Task: estimate the DFT (PBEsol) result for Sn$_{2}$Al$_{3}$RuY$_{3}$ [P$\bar{6}$2m].
Answer: formation energy from the elements -0.72 eV atom⁻¹

Q: What does r2SCAN+D3(BJ) give for an atomically thin sheet of AgP$_{2}$F$_{12}$ [P$\bar{1}$] (1 layer thick)?
A: The formation energy from the elements is -2.44 eV atom⁻¹.

Q: What does r2SCAN meta-GGA give for an Al$_{8}$Co$_{2}$Fe(001) slab [Immm] (film thickness 10.6 Å) (remark: not the ground state)?
A: The magnetic moment per atom is 0.08 Bohr magnetons per atom.

Q: What does r2SCAN meta-GGA give for neutral antisite platinum on the zinc sublattice (PtZn) in ZnPt$_{2}$Sc [I4/mmm] (32-atom simulation cell, with respect to the elemental phases)?
A: The formation energy is -0.18 eV.

Q: What does PET-OMat-S (machine-learned potential) give for ZrFeNi3Pd [R3m]?
A: The K$_{0}$ is 155 GPa.

Q: What does vdW-DF3-opt1 give for a Ca$_{5}$SrS$_{6}$(010) slab [C2/m] (film thickness 18.1 Å) (remark: doubtful: it includes the strain energy of another functional's geometry)?
A: The E$_{surf}$ is 1.14 J/m².

Q: What does LDA+U give for W substituting for V in Mg3V2O8 [Cmce] (1 in 4)?
A: The net spin magnetization integrated over the cell is 1 μ_B and the highest spin magnetic moment among all atomic sites is 0.931 μ_B.

Q: What does r2SCAN meta-GGA give for Ir substituting for Sn in Cu2HgSnTe4 [I-42m] (1 in 4)?
A: The lattice parameter a is 6.241 Å, the c-axis length is 12.14 Å, the ⟨d$_{NN}$⟩ (dopant site, 4-fold coordination) is 2.543 Å and the atomic volume change ΔΩ/Ω$_{0}$ is -2.429 %.

Q: What does MACE-MPA-0 (machine-learned potential) give for AuRu$_{2}$Sc$_{3}$ [P4/mmm]?
A: The K$_{0}$ is 119 GPa.

Task: estimate the r2SCAN meta-GGA result for a neutral missing platinum atom (VPt) (next to 8 Mo and 4 W) in Pt$_{2}$Mo$_{3}$W$_{3}$ [P$\bar{4}$m2] (32-atom simulation cell, with respect to the elemental phases).
Answer: formation energy 4.26 eV

Task: estimate the DFT-LDA result for an atomically thin sheet of Au$_{2}$SnF$_{8}$ [P$\bar{1}$] (2 layers thick).
Answer: CBM effective mass 2.38 mₑ

Task: estimate the r2SCAN+rVV10 result for Pb8S5Se3 [P2/m].
Answer: calculated maximum bandgap in the neighbourhood of the Fermi energy 0.597 eV and calculated energy of the lowest unoccupied state relative to the highest occupied state 0.597 eV